Computed values

compound & symmetry & case & functional & remark & result & measured \\
\hline
orthorhombic P & Cmce & biaxially strained by +1.6% in the (010) plane & PBE+D3(BJ) & - & computed band gap 0.00 eV & unstrained P (A17, Cmce): band gap 0.3 eV \\
Mg2AlTaO6 & Fm-3m & - & MACE-MPA-0 (machine-learned potential) & without LO-TO splitting & highest zone-center phonon 929 cm⁻¹ & - \\
dhcp Al & P63/mmc & at 6 GPa & MEAM (force field) & - & lowest optical phonon at the zone centre (negative if imaginary) 102.4 cm⁻¹ & - \\
orthorhombic AlGa4P4As & Imm2 & biaxially strained by +0.8% in the (001) plane & PBEsol & - & lattice constant a 3.912 Å; lattice constant b 3.913 Å; lattice constant c 27.20 Å; density 4.026 g/cm³; mean distance to the nearest neighbour 2.376 Å; shortest distance from Al to its first shell of neighbours 2.375 Å & - \\
tetragonal tin zirconium germanide (SnZrGe2) & P-4m2 & - & RPBE & - & formation energy 0.23 eV per atom & - \\
rhombohedral sodium bismuth selenide (NaBiSe2) & R-3m & - & PW91 & - & electron effective mass 0.17 electron masses & - \\
trigonal SnSiNSb & P3m1 & - & rev-vdW-DF2 & - & lattice constant a 3.785 Å; lattice constant c 8.150 Å; density 4.639 g/cm³; mean distance to the nearest neighbour 2.118 Å; shortest distance from Sn to its first shell of neighbours 2.390 Å; longest distance from Sn to its first shell of neighbours 2.390 Å & - \\
GaAlNAs & P3m1 & - & PBE & - & density of states within about 0.4 eV of the Fermi level 0.108 states/eV per atom & - \\